Q: What does GW (G0W0 from HSE06) give for hexagonal SrIn2As2 (P63/mmc) (start: HSE06)?
A: The calculated band gap is 0.43 eV.